Simulation summary

* an extra Ag atom in amorphous LaAlO3, charge -1, mean over cells' lowest sites: r2SCAN meta-GGA (remark: a learned potential made the glass) Bader charge of Ag -0.57 e, spin moment of the whole cell (N↑ − N↓) 0.0 Bohr magnetons
* an extra Ag atom in hydrogenated amorphous silicon nitride (SiN:H) with 20% H, charge -1, mean over cells' lowest sites: r2SCAN meta-GGA (remark: the glass is a bond-switching model) Bader charge of Ag 0.23 e, spin moment of the whole cell (N↑ − N↓) 0.0 Bohr magnetons
* cubic PtAl₂ (space group Fm-3m, cubic), Ag-on-Al substitution: r2SCAN meta-GGA Bader charge on Ag -0.12 e, magnetic moment on the Ag atom 0 Bohr magnetons, defect relaxation volume 3.8 Å^3, minimum Ag-Pt distance 2.68 Å, minimum Ag-Al distance 2.94 Å
* interstitial Ag atom in a-SiO₂ with an OH:Si ratio of 1:6, charge state q = +1, arithmetic mean over cells: r2SCAN meta-GGA (remark: the glass is a bond-switching model) Ag Bader charge, transition-state configuration of migration 0.76 e, net spin moment at the migration saddle point 0.0 Bohr magnetons, nearest-neighbour distance of Ag at the migration saddle point 2.24 Å, strain energy of the amorphous host at the migration saddle point 0.54 eV